Ge3As4 (space group P-43m, #215) by r2SCAN → electron Fröhlich coupling constant 0.047, stabilisation energy of the electron polaron 1.4 meV, e⁻ polaron eff. mass 0.30 m_e, Fröhlich electron-phonon coupling parameter for holes 0.055, Eb (hole polaron) 1.6 meV, polaronic hole mass 0.34 m_e